r2SCAN meta-GGA predicts that BaCu2P2 [#139] has a ΔH_f of -0.6 eV per atom. PET-OMat-S (machine-learned potential) gives Zr4WC4 [I4/m] a mean atomic volume of 14 A^3/atom.